First-principles data

| Compound | Space group | System | Method | Remark | Result |
|---|---|---|---|---|---|
| SnMg2Si2O8 | C2/m | - | SevenNet-0 (machine-learned potential) | - | enthalpy of formation -2.41 eV atom⁻¹ |
| SnSr3H2 | Cmcm | - | PBEsol | - | incompressibility 30 GPa |
| GaZn2Ca | R-3m | - | HSE06 | - | theoretical VBM–CBM gap 0.00 eV |
| HgGe2SnSe4 | Cmmm | on the lattice of HgGe2SnS4 | PBEsol | - | DOS within ~0.2 eV of EF 0.294 states/eV per atom |
| ordered In0.8Ga0.2Sb0.4As0.6 | Cm | +1% biaxial strain in the (100) plane | MACE-MPA-0 (machine-learned potential) | - | atomic volume 31.3 Å3/atom |
| Pd2Ti | I4/mmm | at 10 GPa | AM05 | - | theoretical VBM–CBM gap 0.00 eV |
| ordered Si2.5Ge1.5C | R3m | +2.25% shear strain between [11-20] and [1-100] | r2SCAN | - | theoretical VBM–CBM gap 0.00 eV |
| HgCo5 | Cmmm | - | PBEsol | - | DOS within ~0.2 eV of EF 1.123 states/eV per atom; spin polarization P close to the Fermi level -66.26 %; G_VRH 84.11 GPa; isotropic Young's modulus in the Voigt–Reuss–Hill (VRH) scheme 221.1 GPa; maximum site-projected spin moment 1.620 Bohr magnetons; ν_VRH 0.314 |
| La4GeZrO10 | Amm2 | - | PBEsol | - | atomic volume 16.6 Å3/atom |
| Ga2InPd2RuMg3 | Amm2 | - | r2SCAN | - | enthalpy of formation -0.45 eV atom⁻¹ |
| Co3AsO8 | R-3m | - | PET-OMat-S (machine-learned potential) | - | incompressibility 101 GPa |
| Ta6AgAu | Pm-3 | - | MS2 | doubtful: it includes the strain energy of another functional's geometry | enthalpy of formation 0.09 eV atom⁻¹ |
| SnHfS2Se2 | P-3m1 | - | r2SCAN+D3(BJ) | - | enthalpy of formation -1.11 eV atom⁻¹ |
| Co5Ge | P-3m1 | at 2.5 GPa | HSE06 | - | net magnetization 1.65 μ_B/atom |
| AlPt | R-3m | - | r2SCAN | - | DOS within ~0.2 eV of EF 0.250 states/eV per atom; mean Fermi velocity ⟨vF⟩ 10.52 10⁵ m/s; G_VRH 62.52 GPa; isotropic Young's modulus in the Voigt–Reuss–Hill (VRH) scheme 169.2 GPa; elastic stiffness coefficient c11 240.8 GPa; elastic stiffness coefficient c12 160.1 GPa |
| ordered WVS0.5Te3.5 | P3m1 | - | rev-vdW-DF2 | - | DOS within ~0.4 eV of EF 0.478 states/eV per atom; spin polarization P close to the Fermi level -10.16 %; maximum site-projected spin moment 0.814 Bohr magnetons |
| InCaBr3 | Pnma | - | r2SCAN+rVV10 | - | electron effective mass 0.64 m_0 |
| Hf2Mn | C2/m | - | PET-OMat-S (machine-learned potential) | - | frequency of the lowest Γ-point optical mode (negative values denote imaginary frequencies) 71.14 cm^-1 |
| Fe5CoRh2 | I4/mmm | -1.5% biaxial strain in the (001) plane | CHGNet 0.3.0 (machine-learned potential) | - | atomic volume 12.6 Å3/atom |
| Ag2RaSiS4 | I222 | - | r2SCAN | - | electron effective mass 0.28 m_0 |
| Al2CoIr2HfTi2 | P-4m2 | - | HSE06 | - | atomic volume 14.7 Å3/atom |
| VCd3 | Pm-3m | -1.5% uniaxial strain along [110] | BEEF-vdW | not the ground state | net magnetization 0.75 μ_B/atom |
| AlNiCoNb | F-43m | - | PBEsol | doubtful | maximum site-projected spin moment 0.335 Bohr magnetons |
| WZnO4 | P2/c | +2% biaxial strain in the (010) plane, other dimensions held | PBEsol | doubtful: two programs disagree under PBEsol | strain energy 9.195 meV/atom |
| ordered Mg0.25Cd0.25Zn0.5O | R3m | - | HSE06 | - | theoretical VBM–CBM gap 1.95 eV |
| SrAuSeF | P4/nmm | - | LDA | - | atomic volume 18.5 Å3/atom |
| ordered Cd0.375Zn0.625S0.5Se0.5 | P3m1 | at 2 GPa | r2SCAN | - | theoretical minimum direct energy gap 1.302 eV |
| Ca2Ni2GaSn3 | Cm | at 0.5 GPa | r2SCAN | - | a-axis length 10.92 Å; length of lattice vector b 4.189 Å; unit-cell edge length c 7.156 Å; calculated density 6.327 g/cc; mean NN distance 2.679 Å; mean Ni-site bond distance (CN = 9) 2.796 Å |
| wurtzite GeC | P63mc | - | GFN1-xTB (tight binding) | - | relative total energy (R3m phase taken as zero) 5.81 meV/atom |
| ordered In0.8Al0.2P0.8Sb0.2 | Imm2 | - | HSE06 | - | theoretical VBM–CBM gap 0.99 eV |
| Mg2Pb | Fm-3m | - | PET-OMat-S (machine-learned potential) | - | frequency of the lowest Γ-point optical mode (negative values denote imaginary frequencies) 160.4 cm^-1 |
| MgCd3ZnS3Se2 | P1 | P1 order with 45% unlike pairs | PBEsol | doubtful: it relaxed to a cell whose proportions differ from the given one's by over 8% | ΔE relative to the Cm ordered structure (37% unlike pairs) -8.664 meV/atom |